Task: estimate the r²SCAN result for TaW2Co12 (I4/m) (remark: doubtful: it includes the strain energy of another functional's geometry).
Answer: energy relative to the composition-weighted average of TaCo4 and WCo4 in their I4/m forms -2.436 meV per atom